Calculated properties

When the reaction Ru(tmm)(CO)3 → RuC7H6O3* (in which the surface's O-H bond parts; Ru(tmm)(CO)3 = tricarbonyl(trimethylenemethane)ruthenium) on hydroxylated monoclinic HfO2(-111), with 2.3 terminal OH and 2.3 bridging OH per nm² (1.31 nm² cell, gas at 10 Pa) is calculated with transition-state theory on optB88-vdW//r2SCAN+rVV10 (remark: r2SCAN+rVV10 missed its lab check on sticking probabilities; the product can fall back, so it assumes a further step that takes 1 s), the log10 of the net rate per site in s⁻¹ at 150 °C, ignoring competing reactions is -6.8, the log10 of the net rate per site in s⁻¹ at 250 °C, ignoring competing reactions is -8.4, the log10 of the net rate per site in s⁻¹ at 350 °C, ignoring competing reactions is -9.5 and the log10 of the net rate per site in s⁻¹ at 450 °C, ignoring competing reactions is -10.2.